First-principles data

a-InGaZnO$_4$ (low density, 5.53 g/cc), O atom (neighbours Ga at 1.83 Å (which has 4 O), In at 2.13 Å (5 O), In at 2.13 Å (5 O)), undefected host, quenched structure no. 4, broadening width 1 eV, energies corrected to reproduce the experimental peak in ZnO | LAK with a full core hole on r2SCAN geometries (remark: not checked against measurements; a learned potential made the glass) | σ$_{peak}$ (O K-edge absorption, 1st of 3 peaks) 1.04 Mb | maximum cross-section σ$_{max}$ of O K-edge absorption peak 2 of 3 0.89 Mb | absolute height of the 3rd of 3 oxygen K-edge absorption peaks 0.38 Mb